LiInO2 (Cmmm) | mBJ | calculated Eg (direct): 3.210 eV
HfSnMg2O6 (R3) | DFT (PBE) | CBM effective mass: 0.41 m_e
omeiite (OsAs2) (Pnnm) | HSE06@PBE | calculated E_gap: 1.2 eV; vs measured: optical gap 0.9 eV (298 K, approximate, diffuse reflectance)
WSeTe (P-3m1), +2% biaxial strain in the (0001) plane | DFT (LDA) (remark: without LO-TO splitting) | highest optical phonon frequency at Γ: 279 cm⁻¹
Ag2CsI3 (Cmcm) | r2SCAN+rVV10 (remark: doubtful: it includes the strain energy of another functional's geometry) | E_form: -1.0 eV/atom
strontium manganite (P63/mmc), collinear AFM, moments changing sign from one (0001) plane to the next | DFT (r2SCAN) (remark: doubtful: it includes the strain energy of another functional's geometry) | energy relative to the FM-initialized state: -168.7 meV per Mn atom
alpha-MoSi2 (I4/mmm), at 3 GPa | DFT (PBEsol) | relative volume change: -1.330 %
Sc2YLaO6 (P-6m2), under uniaxial strain of +2% in the [1-100] direction | PET-OMAD-S (machine-learned potential) | volume: 14 Å3/atom